Compound & Space group & Case & Theory & Remark & Nearest-neighbour distance dNN of Mg (neighbour: C), charge 0 [Å] & Mg off-site displacement, q = 0 [Å] \\
\hline
3C-SiC & F-43m & Mg on C's site & DD-RSH-CAM & this charge state isn't settled & 2.10 & 1.34 \\